Computed values

unsupported (100) nanosheet comprising 6 cationic layers of orthorhombic Pca21-HfO2, clean slab at -3% equibiaxial strain, polar axis along [001] | r²SCAN+rVV10 (remark: not checked against measurements) | surface energy σ (mean of both faces, relative to the equally strained crystal) 2.1 J m⁻² | formation energy from unstrained monoclinic (P21/c) bulk 634.9 meV per cation | energy of the corresponding bulk at the same strain with respect to unstrained monoclinic (P21/c) bulk 126.5 meV per cation | absolute vacuum-level difference between the two surfaces 0.00 eV
freestanding ZnO thin film with (0001) orientation and 4 cation layers derived from the wurtzite structure (P63mc), 2×2 cell, with 1 × (O²⁻ added on the positive face and O²⁻ taken off on the negative face) per 36 Å² cell | PBEsol on r²SCAN+rVV10 geometries (remark: not checked against measurements) | surface energy σ (mean of both faces) 1.4 J m⁻² | E − E_bulk(wurtzite, P63mc) 408.5 meV per cation | vacuum level of the positively polarized surface relative to the negatively polarized surface -0.12 eV
m-Hf0.5Zr0.5O2 (010) slab in vacuum (P21/c, 6 cation layers), hafnium planes alternating with zirconium planes, each surface having 2 oxygen atom(s) per 27 Å² cell replaced with 2 fluorine atoms apiece | r²SCAN on r²SCAN+rVV10 geometries (remark: not checked against measurements) | surface energy σ (mean of both faces, relative to the crystal and free HF and H2O at 0 K) -1.2 J m⁻² | energy above the monoclinic bulk (space group P21/c), with HF and H2O referenced to the free molecules at 0 K -333.8 meV per cation | reaction energy relative to the bare film per O replaced by 2 F, consuming HF and releasing H2O (negative if favorable) -2.216 eV | absolute vacuum-level difference between the two surfaces 0.01 eV
a free-standing (110) film of 4 cation layers cut from rutile (P42/mnm) SnO2, 2×1 cell, with 2 HCl taken up on each face per 43 Å² cell | one-shot HSE06 on r²SCAN+rVV10 orbitals and geometries (remark: not checked against measurements) | surface energy σ (mean of both faces, relative to the crystal and free HCl at 0 K) -0.2 J m⁻² | energy with respect to bulk rutile (P42/mnm) and gas-phase HCl at 0 K -75.6 meV per cation | E_ads per HCl on the clean slab (negative if exothermic) -1.933 eV
m-ZrO2 (001) slab in vacuum (P21/c, 6 cation layers), peroxo groups on both surfaces from 1 additional O per 27 Å² on each | r²SCAN+rVV10 (remark: not checked against measurements) | surface energy σ (mean of both faces, relative to the crystal and free O2 at 0 K) 1.8 J m⁻² | ΔE vs. bulk m-phase (P21/c) and free O2 at 0 K 506.5 meV per cation | peroxide formation energy per added O, referenced to the clean slab and O2 (negative = exothermic) -0.020 eV | absolute vacuum-level difference between the two surfaces 0.01 eV | ionization energy shift with respect to the bare film (referenced to the bulk band edge, average of both faces) -0.06 eV
NiSi2 (Fm-3m, No. 225), (221) face, outer planes as cut: Ni/Si2/Ni/Si2 at depths of 0.0/0.5/0.9/1.4 Å | rev-vdW-DF2 (remark: not checked against measurements; in this method the crystal is unstable against its neighbouring phases) | surface energy σ (at mid-range chemical potentials) 1.5 J m⁻² | surface energy σ (Si-poor limit) 1.5 J m⁻² | surface energy σ (Si-rich limit) 1.5 J m⁻²
TiN (Fm-3m, No. 225), (221) face, unreconstructed stepped surface with N-terminated (111) terraces, edge termination favoured by PBEsol at midpoint chemical potentials, minimum coordination number 3 (on N), N-deficient by 0.67 atoms per period vs. bulk and terraces | DFT (PBEsol) (remark: not checked against measurements) | surface energy σ (chemical potentials midway between the pure elements' limits) 3.3 J m⁻²
IrSi (Pnma, No. 62), (201) face, outer planes as cut: Ir/Si/Si/Ir at depths of 0.0/0.4/0.7/1.1 Å, axes: 5.6 × 3.3 × 6.3 Å | rev-vdW-DF2 (remark: not checked against measurements) | surface energy σ 2.5 J m⁻²
TiAl3 (I4/mmm, No. 139), (001) face, outer planes as cut: AlTi/Al2/AlTi/Al2 at depths of 0.0/2.2/4.3/6.5 Å, axes: 3.8 × 3.8 × 8.6 Å | rev-vdW-DF2 (remark: not checked against measurements) | surface energy σ (at mid-range chemical potentials) 2.4 J m⁻² | surface energy σ (Al-poor limit) 2.2 J m⁻² | surface energy σ (Al-rich limit) 2.6 J m⁻²
(001)-oriented freestanding β-Ga2O3 (C2/m) film 6 cation layers thick, indexed on a 12.2 × 3.0 × 5.8 Å cell, 2×1 cell, with 1 × (O replaced by 2 Cl) on each face per 37 Å² cell | one-shot HSE06 on r²SCAN+rVV10 orbitals and geometries (remark: not checked against measurements) | surface energy σ (mean of both faces, relative to the crystal and free HCl and H2O at 0 K) 0.7 J m⁻² | energy relative to the bulk β (C2/m) phase and free HCl and H2O at 0 K 139.5 meV per cation | reaction energy relative to the bare film per O replaced by 2 Cl, consuming HCl and releasing H2O (negative if favorable) -1.691 eV | ionization energy shift with respect to the bare film (referenced to the bulk band edge, average of both faces) -1.78 eV
unsupported monoclinic θ-Al2O3(001) film (C2/m, 6 cation layers), indexed on a 11.8 × 2.9 × 5.6 Å cell, 2×1 cell, with 2 × (O replaced by NH) on each face per 34 Å² cell | LDA on r²SCAN+rVV10 geometries (remark: not checked against measurements) | surface energy σ (mean of both faces, relative to the crystal and free NH3 and H2O at 0 K) 2.7 J m⁻² | energy relative to the bulk α (corundum, R-3c) phase and free NH3 and H2O at 0 K 604.1 meV per cation | energy of the crystal that it was cut from relative to the bulk α (corundum, R-3c) phase 127.8 meV per cation | substitution energy relative to the clean slab, per O replaced by NH, with NH3 as reactant and H2O as by-product (negative if exothermic) 0.042 eV
Ni2Si (Pnma, No. 62), (102) face, outer planes as cut: Ni2/Ni2/Ni/Ni at depths of 0.0/0.3/0.8/1.2 Å, axes: 5.0 × 3.7 × 7.0 Å | r²SCAN+rVV10//rev-vdW-DF2 (remark: not checked against measurements) | surface energy σ (at mid-range chemical potentials) 2.9 J m⁻²
ZrSi2 (Cmcm), (130) surface, outer planes as cut: Si/Si/ZrSi/Si at depths of 0.0/1.5/1.7/2.7 Å, axes: 3.7 × 14.8 × 3.7 Å | r²SCAN+rVV10//rev-vdW-DF2 (remark: not checked against measurements; the surface reconstructs far from this termination) | surface energy σ (at mid-range chemical potentials) 1.8 J m⁻²
free-standing brookite TiO2(100) slab with 6 cation layers, reference cell for hkl: 9.2 × 5.4 × 5.1 Å, adsorbate loading per face: 3 HF per 28 Å² | r²SCAN+rVV10 (remark: not checked against measurements) | surface energy σ (mean of both faces, relative to the crystal and free HF at 0 K) -1.1 J m⁻² | E_ads per HF on the clean slab (negative if exothermic) -1.439 eV
Mo5Si3 (I4/mcm, No. 140), (110) face, outer planes as cut: Si2/Mo2/Si/Mo2 at depths of 0.0/1.0/1.1/2.1 Å, axes: 9.7 × 9.7 × 4.9 Å | optB88-vdW//rev-vdW-DF2 (remark: not checked against measurements) | surface energy σ (at mid-range chemical potentials) 2.0 J m⁻²
Rh2Si (Pnma, No. 62), (101) face, outer planes as cut: Rh/Si/Rh/Rh at depths of 0.0/0.2/0.6/1.4 Å, axes: 5.5 × 3.9 × 7.4 Å | rev-vdW-DF2 (remark: not checked against measurements) | surface energy σ 2.5 J m⁻²
a free-standing (110) film of 8 cation layers cut from cubic (fluorite, Fm-3m) CeO2, in-plane lattice relaxed, with areas as cut, bare | r²SCAN+rVV10 (remark: not checked against measurements) | surface energy σ (mean of both faces) 1.4 J m⁻² | energy relative to the bulk cubic (fluorite, Fm-3m) phase 452.2 meV per cation | absolute vacuum-level difference between the two surfaces 0.00 eV
free-standing (100) film of 6 cation layers cut from body-centred tetragonal (P42/mnm) AlN, indices in the a, b, c = 5.3, 5.3, 3.1 Å setting, adsorbate-free | HSE06 on r²SCAN+rVV10 geometries (remark: not checked against measurements) | surface energy σ (mean of both faces) 1.7 J m⁻² | E − E_bulk(wurtzite, P63mc) 349.6 meV per cation | energy of the crystal that it was cut from relative to the bulk wurtzite (P63mc) phase 66.8 meV per cation | absolute vacuum-level difference between the two surfaces 0.00 eV
isolated slab of 3 cation layers cleaved from bulk rutile GeO2 (P42/mnm) along the (001) plane, both faces clean, not allowed to lower its symmetry | r²SCAN on r²SCAN+rVV10 geometries (remark: not checked against measurements; keeps its phase only while its symmetry is held) | surface energy σ (mean of both faces) 2.5 J m⁻² | relative energy E_rel (bulk P42/mnm rutile = 0) 2031.0 meV per cation | absolute vacuum-level difference between the two surfaces 0.00 eV
NiSi (Pnma, No. 62), (001) face, outer planes as cut: Ni/Si/Si/Ni at depths of 0.0/0.6/1.5/2.1 Å, axes: 5.2 × 3.4 × 5.6 Å | rev-vdW-DF2 (remark: not checked against measurements) | surface energy σ 2.5 J m⁻²
Al (Fm-3m, No. 225), (301) face, unreconstructed (100) vicinal | r²SCAN+rVV10 on rescaled PBEsol geometries (remark: not checked against measurements) | surface energy σ 1.3 J m⁻²; vs experimental value: Al (Fm-3m): mean surface energy 0.98 J/m² (crystal-vapor)
PtSi (Pnma, No. 62), (101) face, outer planes as cut: Si/Si/Si/Si at depths of 0.0/0.7/1.5/2.2 Å, axes: 5.7 × 3.6 × 6.0 Å | r²SCAN+rVV10//rev-vdW-DF2 (remark: not checked against measurements) | surface energy σ (at mid-range chemical potentials) 2.4 J m⁻²
HfSi (Pnma, No. 62), (111) face, outer planes as cut: Si/Hf/Hf/Si at depths of 0.0/0.3/0.6/0.9 Å, axes: 6.9 × 3.8 × 5.2 Å | rev-vdW-DF2 (remark: not checked against measurements) | surface energy σ 2.4 J m⁻²